DFT results

Q: What does DFT-PBEsol give for Pt4GePb in P-6m2, no. 187?
A: The density of states within about 0.2 eV of the Fermi energy is 0.585 states/eV per atom.

Task: estimate the PET-OMat-S (machine-learned potential) result for ordered RuGe0.25Si0.75 in R3, no. 146 (remark: without LO-TO splitting).
Answer: top zone-centre optical mode 420 cm⁻¹

Task: estimate the DFT-PBEsol result for palladium nickel germanide (PdNiGe2) in Pmn2_1, no. 31 (shear strain of +3.6% between the [100] and [001] directions).
Answer: density of states within about 0.2 eV of the Fermi energy 0.314 states/eV per atom, energy relative to the unstrained structure 4.096 meV atom⁻¹ and shearing stress (τ) 2.525 GPa

Q: What does PET-OMAD-S (machine-learned potential) give for the Au-In-Sn compound Au2In3Sn in R-3m, no. 166 (R-3m-ordered, unlike-pair fraction 50%)?
A: The formation enthalpy is -0.22 eV/atom.